DFT results

InGaSSe, 2D sheet, 2L, θ = 0°, Se-over-hollow registry | PBE+D3(BJ) | E_vac − E_VBM 5.84 eV
MoSeTe, 2D sheet, bilayer, 180° twist, Se on top of Te | PBEsol (remark: doubtful) | E_vac − E_VBM 4.29 eV
zirconium disulphide, 2D sheet, bilayer, 180° twist, S on top of S | PBE+D3(BJ) | E_vac − E_VBM 6.38 eV
BiSbSTe2, 2D sheet | r2SCAN+D4 (remark: doubtful) | E_vac − E_VBM 5.29 eV
plumbous chloride, 2D sheet, bilayer, 180° twist, Cl on top of Cl | LDA | E_vac − E_VBM 7.21 eV
MoTe2, sheet, two layers, parallel, Te over Te | rev-vdW-DF2 | E_vac − E_VBM 5.10 eV
BiSbS3, 2D sheet | revPBE+D3(BJ) (remark: doubtful) | E_vac − E_VBM 6.06 eV
moly disulfide, 2D sheet | PBE | E_vac − E_VBM 5.92 eV
MgCl2, sheet, two layers, parallel, Cl over a deeper Cl | PBE+D4 | E_vac − E_VBM 8.20 eV
Bi2SeTe2, 2D sheet | PBE (remark: doubtful) | E_vac − E_VBM 5.88 eV
gallium monotelluride, 2D sheet | HSE06@PBE | E_vac − E_VBM 5.67 eV
PbSb2Te4, 2D sheet, bilayer, 0° twist, Te over deeper-lying Te | HSEsol | E_vac − E_VBM 5.08 eV
stannic sulfide, 2D sheet, bilayer, 180° twist, S on top of Sn | LDA (remark: doubtful) | E_vac − E_VBM 6.79 eV
tin(IV) oxide, 2D sheet, bilayer, 180° twist, O on top of Sn | HSEsol (remark: doubtful) | E_vac − E_VBM 9.53 eV
WSeTe, 2D sheet, bilayer, 180° twist, Se on top of Te | HSE03 (remark: doubtful) | E_vac − E_VBM 4.23 eV
InGaS2, 2D sheet, 2L, θ = 0°, S-over-hollow registry | PBE+D3(BJ) (remark: doubtful) | E_vac − E_VBM 5.68 eV
InGaSe2, 2D sheet, parallel bilayer, Se-on-Se stacking | PBE+D3(BJ) (remark: doubtful) | E_vac − E_VBM 5.84 eV
dithallium oxide, 2D sheet, 2L, θ = 180°, Tl aligned over a deeper Tl atom | HSE06@PBE | E_vac − E_VBM 5.24 eV
Sb2SeTe2, 2D sheet | MS2 (remark: doubtful) | E_vac − E_VBM 5.50 eV
cobaltous bromide, 2D sheet, bilayer, 0° twist, Br over deeper-lying Br | vdW-DF2 | E_vac − E_VBM 6.38 eV
PbHgTe2, 2D sheet, bilayer, parallel stacking, Te over Hg | r2SCAN+rVV10 (remark: doubtful) | E_vac − E_VBM 5.38 eV
In2SeS, 2D sheet, bilayer, 180° twist, Se on top of S | LDA (remark: doubtful) | E_vac − E_VBM 6.32 eV
platinum disulphide, 2D sheet, bilayer, 180° twist, S on top of S | PBE | E_vac − E_VBM 6.05 eV
WSSe, 2D sheet, double layer, 180° relative rotation, S facing a hollow of the other layer | r2SCAN+D3(BJ)+SOC (remark: doubtful) | E_vac − E_VBM 4.36 eV
BiSbTe3, 2D sheet, 2L, θ = 180°, Te aligned over a deeper Te atom | PBE+D3 (remark: doubtful) | E_vac − E_VBM 4.88 eV
BiSbSe3, sheet, two layers, turned 180°, Se over Bi | r2SCAN (remark: doubtful) | E_vac − E_VBM 5.63 eV
Cd2AsI, 2D sheet | HSE06@PBE | E_vac − E_VBM 4.61 eV
Sb2SSeTe, 2D sheet | PBEsol+D3(BJ) (remark: doubtful) | E_vac − E_VBM 5.81 eV
gallium monosulfide, 2D sheet, bilayer, parallel stacking, S over Ga | PBE+D3 | E_vac − E_VBM 6.00 eV
Bi2Se3, sheet, two layers, parallel, Se over a deeper Se | PBE+D3 | E_vac − E_VBM 5.64 eV
ZrSSe, sheet, two layers, parallel, S over Se | optB88-vdW (remark: doubtful) | E_vac − E_VBM 6.05 eV
BiSbSeTe2, sheet, two layers, parallel, Te over Te | LDA | E_vac − E_VBM 5.22 eV